We ran r2SCAN ΔSCF on HSE06 geometries on an O atom (bonded to 4 Hf at 2.13 to 2.44 Å; 0.8 Å into the amorphous HfO2 from the SiO2/HfO2 interface nearest the channel's upper face) in a stack of HfO2/SiO2 on Si(001) (model 2) (remark: atoms' shifts narrowly missed their lab check; one small model of the interface; a final state kept from drawing electrons into an empty level; includes this model's interface dipole) and found that its O 1s binding energy shift with respect to the average peak position within the amorphous SiO₂ on the upper surface of the channel is -1.05 eV.